Q: What does GGA-PBEsol give for a (100) slab of Ba-Al compound BaAl4 [I4/mmm, #139] (6.8 Å film)?
A: The DOS within ~0.2 eV of EF is 0.634 states/eV per atom.

Q: What does HSE06@PBE give for AlGa2As2Sb(010) [Cm, #8] (4.2 Å film)?
A: The valence band maximum below the vacuum level is 5.58 eV.

Task: estimate the MACE-MPA-0 (machine-learned potential) result for ScInTa2O8 [Cm].
Answer: volume 13.3 Å3/atom

Q: What does EAM (force field) give for CuAu-type PtNi(110) (3.8 Å film)?
A: The specific surface energy is 2.57 J m-2.

Task: estimate the GGA-PBE result for Rb3CsI2Br2 [I4/mmm, #139].
Answer: theoretical energy band gap 3.83 eV

Q: What does revTPSS give for a neutral vacant Mg site (Va_Mg) (site 3 of 3) in Mg5Zn2O7 (magnesium zinc oxide) [C2/m, #12] (42-atom cell, from the pure elements) (remark: doubtful: it includes the strain energy of another functional's geometry)?
A: The energy of formation is 7.75 eV.

Q: What does DFT-LDA give for a 2D sheet of CoSO [P3m1, #156] (2 layers)?
A: The theoretical energy band gap is 0.00 eV.

Task: estimate the r²SCAN result for a neutral S-on-Na antisite (site 2 of 2) in β-NaS [P63/mmc] (32-atom cell).
Answer: mean radial displacement of the defect's first coordination shell (positive outward) 0.091 angstrom and maximum host-atom displacement 0.387 angstrom